Simulation summary

With ωB97M-V//r2SCAN+rVV10, we obtain for the etch step (*Si)GeH3 + HCl(g) → *SiH + GeH3Cl(g) (HCl breaking the last Ge-Si back bond) on Si(111), with one H on each top Si atom (1.15 nm² cell) (remark: not checked against measurements) an E_ads of the reactant prior to reaction (more negative = stronger binding) of -0.15 eV, an overall reaction energy, separated reactants to separated products of -0.20 eV, a final-state energy before desorption, relative to the separated reactants of -0.37 eV and an E_des(product) of 0.17 eV.
With r2SCAN+rVV10, we obtain for the reaction O-Si(SiCl3)Cl2* + NH3 → O-Si(SiCl3)Cl(NH2)* + HCl (co-reactant's ligand exchange; following O-H* + Si2Cl6 → O-Si(SiCl3)Cl2* + HCl; the grafted Si is bonded to one O of the surface; SiCl3 = trichlorosilyl) on α-cristobalite SiO2(101) with 4.9 single silanols per nm² (1.63 nm² cell) (remark: not checked against measurements) an adsorption energy before reaction, E(adsorbed) − E(separated) of -0.91 eV, a reaction energy ΔE, separated reactants → separated products of 0.15 eV, a product-complex energy relative to the separated reactants (products adsorbed, not yet desorbed) of -0.33 eV and an energy required to desorb the gaseous product of 0.48 eV.